At the DFT-r2SCAN level, S substituting for N (next to 3 La, 1 N and 3 Ti) in La2TiMoN4 (space group P-6m2) (1 in 16) shows a near-Fermi-level density of states (DOS, window half-width ≈ 0.4 eV) of 0.290 states/eV per atom.
According to rSCAN, I(Se) (next to 6 Sb) in Sc2GeSb2Se7 (space group No. 164) (14.3% I substitution) has a calculated largest eigenvalue gap in the neighborhood of the Fermi level of 0.671 eV and a calculated HOMO-LUMO energy gap ΔE_HL of 0.000 eV.